Compound  Space group  Functional  Modulus of rigidity [GPa]  Young's modulus [GPa]
trirutile Ta2CoO6  -  r²SCAN+U  91  238
GaZr16Si7  I422  r²SCAN  91  221
Ba2Zr3RuF20  P1  r²SCAN  18  47
La4As2I3  P-3m1  r²SCAN+rVV10  16  40
Cu6AuGe  P-6m2  r²SCAN+rVV10  48  131
Ga2Te3  Cc  r²SCAN  18  44
α-LaB3O6  -  r²SCAN  56  147
In4RhMg  I4/mcm  r²SCAN  20  55
Ga2Ti3N  P4132  r²SCAN  109  269
VRu2Ge  Fm-3m  r²SCAN  120  311
TiGeO4  F-43m  r²SCAN  23  64
Sc5As2Se  Pnma  r²SCAN+rVV10  49  125
ilmenite-type TiZnO3  -  r²SCAN+rVV10  66  179
GaLuO3  P63cm  r²SCAN+rVV10  87  227
Cd3Cu2P10  R3m  r²SCAN+rVV10  47  118
Pr4C2Br5  C2/m  r²SCAN+rVV10  15  40
CdRhZr4  P4/mmm  r²SCAN  42  112
TlGeS2  Pnma  r²SCAN  10  26
IrCo4  I4/m  r²SCAN  102  265
Sr2CaUO6  P21/c  r²SCAN  52  134
MoTi4Te4  I4/m  GGA-PBEsol  46  115
HfFe4Al8  I4/mmm  r²SCAN  96  231
orthorhombic perovskite TaNaO3  Pnma  r²SCAN  103  247
PbIBr  Pnma  r²SCAN+rVV10  11  27
Ag2Al13  P-1  r²SCAN  36  95
In2Sr3O6  I4/mmm  r²SCAN  38  102
ZnLu2BaO5  Pnma  r²SCAN  73  188
CdY3N  Imma  r²SCAN  55  137
Zn9AgMn2  P4/mmm  r²SCAN  45  118
Ru5TaY2B2  P4/mbm  r²SCAN  109  280
Ru5W  P-62m  r²SCAN  197  494
GaCo4Fe3  P4/mmm  r²SCAN  114  290